Ba4Pd4Li3AgZn4 (No. 160) was studied in DFT (r2SCAN), where its lattice constant a equals 9.009 Å, its c equals 16.79 Å, its density equals 5.764 g/cm3 and its mean nearest-neighbour (NN) spacing equals 2.740 Å. Within hybrid DFT (HSE06), BaSBr (Immm) is found to have a lattice constant a of 4.510 Å, a unit-cell parameter b of 6.259 Å, a c of 15.16 Å, a density of 3.870 g/cm3 and a mean nearest-neighbour (NN) spacing of 2.863 Å. Within DFT-PBEsol, Li3Zn (No. 225) is found to have a lattice constant a of 6.335 Å, a density of 2.252 g/cm3 and a mean nearest-neighbour (NN) spacing of 2.743 Å. La6As3PSe2 (No. 12) was studied in DFT (r2SCAN), where its lattice constant a equals 18.93 Å, its unit-cell parameter b equals 4.344 Å, its c equals 8.700 Å, its density equals 5.945 g/cm3, its mean nearest-neighbour (NN) spacing equals 3.040 Å and its conventional unit-cell parameter β equals 103.2 degrees. Within DFT (r2SCAN), Nb6AgPd3 (No. 38) is found to have a lattice constant a of 4.683 Å, a unit-cell parameter b of 4.686 Å, a c of 15.49 Å, a density of 9.619 g/cm3 and a mean nearest-neighbour (NN) spacing of 2.769 Å. Within DFT (r2SCAN), PbCdSSe (No. 10) is found to have a lattice constant a of 7.152 Å, a unit-cell parameter b of 4.131 Å, a c of 7.154 Å, a density of 7.174 g/cm3, a mean nearest-neighbour (NN) spacing of 2.900 Å and a conventional unit-cell parameter β of 109.4 degrees. Sn3GeSe4 (R3m) (+1% uniaxial strain along [0001]) was studied in DFT (r2SCAN), where its lattice constant a equals 8.377 Å, its c equals 10.74 Å, its density equals 5.686 g/cm3, its mean nearest-neighbour (NN) spacing equals 2.725 Å, its min. Ge–1NN distance equals 2.614 Å and its maximum distance from Ge to its first-shell neighbors equals 2.614 Å. Within DFT (r2SCAN), Ag3Cu3Sn2 (R3m) (at 1.5 GPa) is found to have a lattice constant a of 4.514 Å, a c of 22.17 Å, a density of 9.569 g/cm3, a mean nearest-neighbour (NN) spacing of 2.712 Å, a min. Ag–1NN distance of 2.661 Å and a maximum distance from Ag to its first-shell neighbors of 3.320 Å. Within DFT (r2SCAN), Al2SiO (No. 122) is found to have a lattice constant a of 4.874 Å, a c of 10.39 Å, a density of 2.638 g/cm3 and a mean nearest-neighbour (NN) spacing of 2.070 Å. BaPt2P (I41/amd) (+1.5% biaxial strain in the (110) plane) was studied in DFT (r2SCAN), where its lattice constant a equals 5.232 Å, its c equals 15.42 Å, its density equals 8.794 g/cm3, its mean nearest-neighbour (NN) spacing equals 2.614 Å, its min. Ba–1NN distance equals 3.466 Å and its maximum distance from Ba to its first-shell neighbors equals 3.768 Å. B6PBi3Sb2 (P3m1) (+1.6% uniaxial strain along [1-100]) was studied in DFT (r2SCAN), where its lattice constant a equals 3.766 Å, its c equals 18.21 Å, its density equals 7.242 g/cm3, its mean nearest-neighbour (NN) spacing equals 2.233 Å, its min. Sb–1NN distance equals 2.281 Å and its maximum distance from Sb to its first-shell neighbors equals 2.300 Å. FePt9Cu2 (No. 123) was studied in DFT-PBEsol, where its lattice constant a equals 3.845 Å, its c equals 11.53 Å, its density equals 18.89 g/cm3 and its mean nearest-neighbour (NN) spacing equals 2.711 Å.